First-principles data

a parallel bilayer of CdCl2 on GaSe in AbbA BcA stacking, sites lettered from the bottom, anions in capitals, strained to a common lattice by HSE06 on r2SCAN+rVV10 geometries (remark: not checked against measurements) → valence band maximum with respect to the top-side vacuum level, at 0.21 of the Γ→K distance -6.219 eV, proportion of the valence-band-edge state localised in layer 1 from the bottom 98 %, proportion of the valence-band-edge state localised in layer 2 from the bottom 2 %, E_CBM(Γ) − E_vac (top side) -3.573 eV, projected weight of the lowest-energy conduction band state on layer 1 from the bottom 56 %, projected weight of the lowest-energy conduction band state on layer 2 from the bottom 44 %
amorphous Ga-Zn oxide (Ga:Zn = 1:2), O atom (bonded to 1 Ga and 2 Zn; 3.74 Å from the defect) at an O vacancy holding two H (charge +2; as one H on metal and a hydroxyl; the missing O was bonded to 1 Ga and 3 Zn; nearest metals Ga at 1.7 Å, Zn at 2.1 Å, Zn at 2.3 Å, Zn at 2.9 Å and Ga at 3.4 Å) by LAK on r2SCAN geometries (remark: such values missed their lab check; a learned potential made the glass) → ¹⁷O C_Q 4.26 MHz
a regular Si-O bond near the interface of amorphous SiO2 on β-Ga2O3(-201), 1.7 Å into the amorphous SiO2 from interface 1, total charge 0, reaction: Si-O + H2 → Si-H + H-O by r2SCAN + transition-state theory with a kT/h prefactor (remark: one path at one site in one model; the bonds that change differ from those named; an end point may not be fully relaxed; more than one step, with one saddle converged; the reactants have a lower arrangement; not checked against measurements) → log10(k_forward [s⁻¹]), ZPE included, at 125 °C -2.1, log10(k_forward [s⁻¹]), ZPE included, at 400 °C 4.3
(2×1) Si(001) with H termination everywhere else, band of the antisymmetric Ge-H stretch of GeH3 bonded to Si (mixed with the antisymmetric Ge-H stretch of GeH3 bonded to Ge; 2 modes per cell) at the reacting site after the step Ge2H6(g) → GeH3* + GeH3* (at the two atoms of one dimer (bare Si and bare Ge)), 2.4 nm² surface cell by rev-vdW-DF2 (remark: not checked against measurements; the product may have lower forms) → infrared band strength per cell for out-of-plane polarisation 0.8 km/mol
Cl_O in amorphous In-Zn oxide (In:Zn = 2:1), E_F at the conduction band edge, referenced to half the total energies of Cl2 and O2 by HSE06 (relaxed in HSE06) (remark: a learned potential made the glass; not checked against measurements; some sites trap no further electrons) → standard deviation of the defect formation energy across sites (q = +1) 0.45 eV
conversion of surface-bound N2O to surface-bound N2 and one O adatom on Ir(111) with acac preadsorbed at an areal density of 3.1 nm⁻², 1.61 nm² cell, acac: acetylacetonate by r2SCAN+rVV10//rev-vdW-DF2 (remark: the same calculation in rev-vdW-DF2 missed its lab check on clean surfaces' barriers; the layer has a lower arrangement that the search missed; the search may have missed a lower arrangement of the layer) → energy of the activated complex relative to the reactant in the gas phase -1.05 eV
molybdenum (Im-3m), interstitial carbon paired with off-centre substitutional fluorine on the molybdenum site, supercell with 108 lattice sites by RPBE on rescaled r2SCAN geometries (remark: not checked against measurements; may include binding to the vacancy beside F; the interaction reaches far, so further shells and periodic images may matter; only an order of magnitude, with no vibrational entropy) → base-10 logarithm of the mass-action constant for pair formation at 100 °C (dilute solution, concentrations per host atom) 17.6, base-10 logarithm of the mass-action constant for pair formation at 400 °C (dilute solution, concentrations per host atom) 9.5
isolated O adatom on an unsupported MoSi2N4 monolayer by dielectric-dependent range-separated hybrid r2SCAN (remark: a charge is only barely stable; such values missed their lab check) → (+1/0) defect level above the top of the valence band 0.12 eV, (+1/0) defect level below the bottom of the conduction band 2.73 eV, vacuum-aligned ε(+1/0) -5.91 eV
bare RuAl(110) surface, C atom (bonded to H, 2 C and Pt, and to Al of the surface) of intact adsorbed Pt(MeCp)Me3, areal coverage of 1.00 per square nanometer by RPBE ΔSCF on r2SCAN+rVV10 geometries (remark: not checked against measurements; partly dissociated, with a bond stretched by over 18%; at best metastable, as a reacted form is lower) → core-level C 1s binding-energy shift (relative to C bonded to H, 2 C and Pt in gaseous Pt(MeCp)Me3, 1.42, 1.43 and 2.33 Å from its heavy neighbours, after adding the adsorbate-free surface's work function) -1.64 eV
boron phosphide (F-43m), Be_B at the (111) CTB, rotational twin, charge state -1 by HSE06 on r2SCAN geometries (VASP) (remark: not checked against measurements; uncertain by about 0.005 eV from the potential step across the fault) → dopant segregation energy at the site closest to the fault plane, taken from the side of the polar fault with the lower dopant energy, negative values meaning segregation is favored -0.027 eV, minimum segregation energy over sites near the planar fault, for the side of the polar fault on which the defect has the lower energy, negative if bound to the fault -0.049 eV
gaseous Mn2(CO)10⁺, doublet, cation of: dimanganese decacarbonyl by ωB97X-D3(BJ) → partial charge per Mn atom (Hirshfeld) -0.02 e, minimum Hirshfeld charge on a single CO ligand 0.07 e, highest sum of the C and O Hirshfeld charges within one carbonyl ligand 0.13 e, Hirshfeld spin population on each Mn atom 0.34, lowest Hirshfeld spin population among the carbonyl ligands 0.00, Hirshfeld spin pop. per CO ligand (max) 0.06
Fd-3m Ge with [Be_Ge] = 1.4×10²¹ cm⁻³ (3.12% of lattice sites), neutral dopants arranged periodically, fixed undoped r2SCAN cell, without spin-orbit interaction, E_c evaluated at L by HSE06 on r2SCAN geometries (remark: not checked against measurements) → band velocity at E_F normalised to the undoped value after correction for band folding by the dopant array 1.01, unfolded spectral weight at the Fermi wave vector k_F 90 %, Be band character at E_F 2.7 %, site-projected band weight at the Fermi surface (replaced atom, before doping) 3.1 %